{"formula": "AlLa3Ge", "sg": "Fmmm, No. 69", "xc": "r²SCAN", "unsigned quadrupole coupling constant (QCC) of Ge [MHz]": 42.1, "max. NQR freq. (Ge) [MHz]": 7.00}
{"formula": "ZnMg4Ba", "sg": "Pmma, No. 51", "xc": "r²SCAN", "unsigned quadrupole coupling constant (QCC) of Zn [MHz]": 6.15, "max. NQR freq. (Zn) [MHz]": 1.65}